## NbTa2CN2 (Pm), lattice parameters set to Ta2VCN2 values
LDA results
N(E) within ~0.2 eV of E_F: 0.223 states/eV per atom

## Ba2PtCdC6 (Fm-3m)
PBEsol results
N(E) within ~0.2 eV of E_F: 1.087 states/eV per atom